Computed values

## cubic Cr$_{22}$MoC$_{6}$ in Fm$\bar{3}$m
r²SCAN results
average net Bader charge per Mo atom: 0.03 e
average net Bader charge per Cr atom: 0.46 e
average net Bader charge per C atom: -1.71 e

## C15H12N6O3Zn in P-1
r²SCAN+rVV10 results
average net Bader charge per Zn atom: 1.44 e
average net Bader charge per C atom: 0.53 e
average net Bader charge per O atom: -1.19 e
average net Bader charge per N atom: -1.35 e
average net Bader charge per H atom: 0.19 e

## Sc6PtGa5 in Cmmm
r²SCAN results
average net Bader charge per Sc atom: 1.46 e
average net Bader charge per Pt atom: -2.18 e
average net Bader charge per Ga atom: -1.31 e

## orthorhombic Co$_{5}$SrP$_{3}$ in Cmcm
r²SCAN results
average net Bader charge per Sr atom: 1.37 e
average net Bader charge per Co atom: 0.12 e
average net Bader charge per P atom: -0.66 e

## tetragonal NiCo$_{2}$Ge in I4/mmm
r²SCAN results
average net Bader charge per Co atom: 0.11 e
average net Bader charge per Ni atom: -0.17 e
average net Bader charge per Ge atom: -0.05 e

## monoclinic Yb$_{2}$GeS$_{4}$ in P2$_{1}$/m
r²SCAN results
average net Bader charge per Yb atom: 1.58 e
average net Bader charge per Ge atom: 1.36 e
average net Bader charge per S atom: -1.13 e

## TiBrCl2 in Amm2
r²SCAN+U+rVV10 results
average net Bader charge per Ti atom: 1.85 e
average net Bader charge per Br atom: -0.57 e
average net Bader charge per Cl atom: -0.64 e

## hexagonal BiAuSr in P6$_{3}$/mmc
r²SCAN+rVV10 results
average net Bader charge per Sr atom: 1.45 e
average net Bader charge per Au atom: -0.89 e
average net Bader charge per Bi atom: -0.56 e

## tetragonal Zn$_{4}$Cu$_{3}$Pd in P4/mmm
r²SCAN results
average net Bader charge per Pd atom: -0.63 e
average net Bader charge per Cu atom: -0.13 e
average net Bader charge per Zn atom: 0.26 e

## tetragonal Pt$_{4}$RhTa$_{5}$ in P4/mmm
r²SCAN results
average net Bader charge per Ta atom: 1.15 e
average net Bader charge per Rh atom: -1.06 e
average net Bader charge per Pt atom: -1.17 e

## RbUS3 in Pm-3m
r²SCAN+rVV10 results
average net Bader charge per Rb atom: 0.85 e
average net Bader charge per U atom: 2.17 e
average net Bader charge per S atom: -1.00 e

## Y3PdAl5 in P-62m
r²SCAN results
average net Bader charge per Y atom: 1.52 e
average net Bader charge per Pd atom: -2.56 e
average net Bader charge per Al atom: -0.40 e

## rhombohedral ScBiF$_{6}$ in R$\bar{3}$
r²SCAN results
average net Bader charge per Bi atom: 2.33 e
average net Bader charge per Sc atom: 2.27 e
average net Bader charge per F atom: -0.77 e

## monoclinic Sn$_{5}$Ni$_{4}$Mg in C2/m
r²SCAN results
average net Bader charge per Mg atom: 1.59 e
average net Bader charge per Ni atom: -0.55 e
average net Bader charge per Sn atom: 0.12 e

## orthorhombic RhLa$_{2}$S in Cmcm
r²SCAN+rVV10 results
average net Bader charge per La atom: 1.46 e
average net Bader charge per Rh atom: -1.41 e
average net Bader charge per S atom: -1.51 e

## orthorhombic Ga$_{2}$Zn$_{3}$Mg$_{8}$ in Cmmm
r²SCAN results
average net Bader charge per Mg atom: 1.45 e
average net Bader charge per Zn atom: -1.88 e
average net Bader charge per Ga atom: -2.96 e